First-principles data

rev-vdW-DF2 gives the band of the C-H stretch of CH bonded to two C (5 modes per cell) at the reacting site after the step Si-H* + SiPh(OMe)3 → Si-SiPh(OMe)2* + MeOH on Si(100)-(2×1), with one H on each dimer atom (1.2 nm² cell) (remark: the product may have lower forms) an ω_harm (intensity-weighted mean) of 3084 cm-1.

G0W0@ωB97X-D3(BJ)//ωB97X-D3(BJ) gives gaseous Nb(tBu)F4 (name: (tert-butyl)tetrafluoroniobium) (remark: not checked against measurements) an ionization energy of occupied level 7, counted from the highest, degenerate levels grouped of 14.7 eV, an ionization energy of occupied level 8, counted from the highest, degenerate levels grouped of 14.9 eV, an ionization energy of occupied level 9, counted from the highest, degenerate levels grouped of 15.3 eV, an ionization energy of occupied level 10, counted from the highest, degenerate levels grouped of 15.6 eV, an ionization energy of occupied level 11, counted from the highest, degenerate levels grouped of 15.6 eV and an ionization energy of occupied level 12, counted from the highest, degenerate levels grouped of 16.3 eV.

r2SCAN + transition-state theory with a kT/h prefactor predicts that a regular oxygen atom near the interface of SiO2 on silicon(110) (0.7 Å into the amorphous SiO2 from interface 1, total charge +1, reaction: H in a bond of the channel → H on the interface's O) (remark: one path at one site in one model; not checked against measurements) has a common logarithm of the zero-point-corrected back-reaction rate in s⁻¹ at 125 °C of -1.7 and a common logarithm of the zero-point-corrected back-reaction rate in s⁻¹ at 400 °C of 4.5.

PBEsol on HSE06 geometries predicts that the Ca–Cl complex (Ca_Al–Cl_O) in alpha-Al2O3 (R-3c) (charge +2, spin 1, about C1 symmetry, nucleus: O with 4 Al at 1.87 to 2.24 Å and 1 O at 2.11 Å, with the most spin) has an isotropic hyperfine parameter a for ¹⁷O of -18.3 MHz, an anisotropic ¹⁷O hyperfine coupling constant b (A∥ = a + 2b) of -36.4 MHz, a ¹⁷O NQCC of -6.95 MHz and a spin density integrated over the atom's Voronoi cell of 0.453 electrons.

ωB97M-V//ωB97X-D3(BJ) predicts that the gas-phase dissociative electron attachment e⁻ + MgCpPh → MgCp + Ph⁻ (remark: not checked against measurements) has a thermochemical reaction threshold ΔE(0 K) of 2.15 eV.

rev-vdW-DF2 gives the reaction SiHI2* → SiI2* + H* on Si-terminated Mo3Si(110) precovered with 4.4 Cl per nm² (1.35 nm² cell) (remark: not checked against measurements; the layer rearranges into a higher form than its reference, and a lower one may exist) a surface reaction energy ΔE, each adsorbate in its own cell of 0.18 eV.

optB88-vdW//rev-vdW-DF2 predicts that Mo((CH3)3CN)2Cl2 adsorbed on Mo(110) precovered with 2.3 (CH3)3CN per nm² (slab area 1.75 × 10⁻¹⁴ cm² per cell) (remark: the same calculation in rev-vdW-DF2 missed its lab check on clean surfaces; it may split as it lands) has an adsorbate binding energy (negative = attractive) of -3.56 eV.

HSE06 gives the Ca–In complex (Ca_Ga–In_Ga) in wurtzite GaN (P63mc) (charge +1, spin 1, about Cs symmetry, nucleus: In with 4 N at 2.08 to 2.12 Å, part of the defect, 4.83 Å from the atom with the most spin) (remark: the isotropic part lacks core polarization) a ¹¹⁵In HFC tensor principal value closest to zero of -3.22 MHz, an indium-115 hyperfine tensor eigenvalue with the second-largest absolute value of -3.84 MHz and a principal ¹¹⁵In hyperfine coupling constant of largest magnitude of -3.96 MHz.

r2SCAN+rVV10 predicts that a neutral Y atom on Ga's site in clean GaN(0001) with a 2×2 Ga-adatom reconstruction (slab model with a 1.05 nm² lateral cell) (remark: includes a rearrangement of the surface; the dopant has lost some of that site's bonds) has a Bader charge of the Y atom (in an adatom's place) of 1.28 e.

ωB97M-V//ωB97X-D3(BJ) gives the gas-phase dissociation Ru(CO)(tBu-dad)⁺ (rearranged) → Ru(CO) + tBu-dad⁺ (tBu-dad: 1,4-di-tert-butyl-1,4-diazabutadiene) (remark: not checked against measurements) a dissociation energy at 0 K of 5.07 eV.

HISS gives O-vacancy defect near the interface between Si4O5N2 and Si(001) (d = 4.8 Å from interface 2 into a-Si4O5N2, local coordination 2 × Si) (remark: one site in one model; the carrier is trapped on other atoms nearby; its rebonding leaves an atom further out short of a bond; not converged with the cell's size; the same calculation in HSE06 missed its lab check) a U_eff (q = +1) of -0.78 eV.

r2SCAN with semicore states predicts that an O atom (bonded to 1 In and 2 Ga at 1.85 to 2.08 Å) in amorphous InGaZnO_x (In/Ga/Zn molar ratio 2/3/1) (quenched structure 3, no defects) (remark: such values missed their lab check; a learned potential made the glass) has a ¹⁷O C_Q of 4.65 MHz.

r2SCAN+rVV10//rev-vdW-DF2 predicts that the reaction Al(Me-amd)I* → Al(Me-amd)* + I* on Al-terminated Ni2Al3(10-11) (Me-amd: N,N'-dimethylacetamidinate) (remark: this method puts whole depositions too far uphill) has a surface reaction energy ΔE, each adsorbate in its own cell of 0.04 eV.

ωB97M-V//ωB97X-D3(BJ) predicts that the gas-phase dissociation Ti(NEt2)4⁻ → Ti(NEt2)3 + NEt2⁻ (remark: not checked against measurements) has a dissociation energy at 0 K of 3.23 eV.

HSE06 predicts that interstitial O near the interfaces of the HfO2/SiO2 stack on Si(110) (interface 1 (upper (110) face of Si, against SiO2), 0.4 Å deep in Si, 2 bonded Si neighbours when charged 0, 2 when charged -2) (remark: one site in one model; one charge is only metastable; its depth differs with its charge; this method missed its lab check) has a (0/-2) charge transition level above the Si VBM of 1.91 eV, a depth of the (0/-2) transition level below the Si conduction band edge of -0.78 eV, a thermodynamic charge-state transition energy (0/-2) measured from the valence band top of amorphous SiO2 of 5.44 eV, an energy from the 0/-2 transition level up to the amorphous SiO2 CBM of 2.03 eV, a thermodynamic charge-state transition energy (0/-2) measured from the valence band top of amorphous HfO2 of 4.76 eV and an energy from the 0/-2 transition level up to the amorphous HfO2 CBM of 0.79 eV.

r2SCAN+rVV10 on rescaled rev-vdW-DF2 geometries predicts that atomic B on the TiN(100) surface (1.4 B/nm², most stable site) (remark: the same calculation in rev-vdW-DF2 missed its lab check on pure metals) has an adsorption energy of B relative to gas-phase BH3 − 3/2 H2 (negative = exothermic) of 0.69 eV.

HSE06-D3(BJ)//r2SCAN+rVV10 predicts that the etch step (*Ge)(*GeH)(*Si)SiH → the surface without it + SiH2(g) (SiH2 leaving, with its neighbour's H) on Si0.5Ge0.5(100)-(2×1):H (one H per dimer atom) (at the Si that starts bonded to H at 1.49, Si at 2.36, Ge at 2.40 and Ge at 2.45 Å, whose 2.40 Å bond breaks, whose 2.36 Å bond breaks, whose 2.45 Å bond breaks, 1.22 nm² cell) (remark: r2SCAN+rVV10 missed its lab check on barriers; for the first to leave a perfect terrace; one random arrangement of the alloy; other bonds change too; the products lie above the transition state; the saddle covers only part of the step) has an effective barrier (largest energy rise from an earlier to a later state along the pathway, including desorption) of 5.88 eV.

HSE06 on r2SCAN+rVV10 geometries gives t-phase Hf0.25Zr0.75O2 (P42/nmc) with 6.25% Al (cation-site basis) and 1.56% compensating O vacancies (O-site basis) (σ = 0, single SQS configuration, Zr23Hf7Al2O63) (remark: the same calculation in r2SCAN+rVV10 missed its lab check) a total energy difference with respect to the polar Pca2_1 polymorph of 9.7 meV per formula unit.

RPBE on r2SCAN+rVV10 geometries gives a short-circuited TiN(111)/HfO2(001)/TiN(111) capacitor with a polar Pca2_1 film and Ti-terminated electrodes (8 cation planes thick, rock-salt TiN strained to fit the film, abrupt single-domain model, polarization counted from cubic fluorite, with 1/2 O removed and 1/2 F added for each outermost cation at its top interface, polarized toward the top interface) (remark: not checked against measurements; includes any change in the interface's reconstruction) an energy change from the stoichiometric interface (relative to O2 and F2 at 0 K, uncorrected) of 0.55 eV per O replaced.

ωB97M-V/C-PCM//B3LYP-D4 predicts that the aqueous-phase hydrolysis of the Si-Ge linkage by water in the Si(GeH3)(OH)2-GeH3 cluster representing SiGe (neat H₂O, associative path, 2 added explicit H₂O) (remark: this method missed its lab check) has a Gibbs free energy of the reactant complex relative to the separated reactants at 25 °C of 8.7 kJ/mol, a ΔG‡(TS1) vs. separated reactants (Si–O formation, 25 °C) of 59.1 kJ/mol, a Gibbs free energy of the first intermediate (adduct) relative to the separated reactants at 25 °C of 53.3 kJ/mol, a Gibbs energy of the Si–Ge cleavage transition state (TS2) at 25 °C measured from the reactants at infinite separation of 78.4 kJ/mol, a ΔG(separated reactants → Int2) at 25 °C, with the bond cleaved and a new substituent on the central atom of 74.7 kJ/mol and a free energy of the H-transfer transition state TS3 relative to the isolated reactants at 25 °C of 84.6 kJ/mol.

r²SCAN predicts that Ca diffusion along the Σ5 (210)[001] symmetric tilt grain boundary in fcc Rh (remark: this method missed its lab check; may depend on the cell's width) has an Em(Ca_i) along [001], interstitial or interstitialcy of 2.21 eV and an Em(Ca_i) along [1-20], interstitial or interstitialcy of 2.40 eV.

HSE06 gives As substituting for Ga near the pseudomorphic In0.5Ga0.5As/InP(001) interface (d = 5.2 Å from interface 1 into In0.5Ga0.5As, NN: 4 As) (remark: one site in one model) a total spin moment in charge state +2 of 0.00 μB, a nearest-neighbour distance of the As atom (As–As), q = +2 of 2.483 Å and a q_IAO(As), charge state +2 of 0.33 e.

DLPNO-CCSD(T)/CBS//B3LYP-D4 plus ωB97M-V/SMD solvation gives Si–N bond scission by aqueous HF/HCl in the SiN_x model cluster Si(NH2)2(OH)-NH2 (microsolvated by 3 additional H2O, c(preassociated etchant) = 1 mol/L, associative path) (remark: this method missed its lab check; the change with temperature is unreliable; ωB97M-V's Si-N barriers are far below those from measured etch rates) a per-bond log10 TST rate (rate in s⁻¹) for 1 M preassociated etchant at T = 80 °C of 7.2.

RPBE+D4 predicts that the Mo(110)/double-layer graphene coincidence interface containing Ag (one solute in every 1.12 nm², 16:22 surface cells coincident, 6.2° twist, graphene lattice strained by -0.1% and -2.6%) (remark: the same calculation in r2SCAN missed its lab check; an idealized interface, with no sites tried inside the graphene; its dispersion energy is unsure; its electronic state is unsure) has a Rice-Wang change in work of separation per solute atom, solute on the Mo fracture surface (negative if embrittling) of -0.48 eV.